Calculated properties

Ba3As2O8 (0001) on a BaZrO3 (100) substrate was studied in r2SCAN+rVV10, where its work of separation equals 0.874 J/m², its shortest distance across equals 2.23 Å and its interface dipole equals -1.85 eV.
Within r2SCAN+rVV10, Al (100) on a Nd2S3 (100) substrate (remark: this method failed a lab check: work of separation) is found to have a work of separation of 0.656 J/m².
hexagonal NbN (10-11) on a BeO (10-10) substrate, lattice match 2 was studied in r2SCAN+rVV10 (remark: this method failed a lab check: work of separation), where its work of separation equals 1.30 J/m².
Within r2SCAN+rVV10, V2GaC (0001) on a BaAg2 (011) substrate is found to have a work of separation of 2.13 J/m², a shortest distance across of 2.68 Å and a contact potential of 2.61 eV.